Calculations on the (O_C–N_C) defect complex in 4H-SiC (hexagonal–hexagonal C site pair, spin magnetic moment 1 μB at charge +2 and 0 μB at charge +1, in a higher-lying local minimum at charge +1) with DD-r²SCAN (remark: the pair isn't bound at some charges) yield a transition level above valence band (+2/+1) of 2.00 eV and a transition level below conduction band (+2/+1) of 1.50 eV.
With r²SCAN with HSE06 band edges, we obtain for a substitutional Bi impurity at the Al site in monoclinic Al$_{3}$YN$_{4}$ (#8) (ordered alloy, Wyckoff position 2a, coordinated by 4 N at an average distance of 1.96 Å) (remark: spin-orbit coupling matters here, and is left out; a charge may not be stable; the host's gap may be too narrow) a transition level above valence band (0/-1) of 2.80 eV, a transition level below conduction band (0/-1) of 0.91 eV, a transition level above valence band (-1/-2) of 2.83 eV and a transition level below conduction band (-1/-2) of 0.88 eV.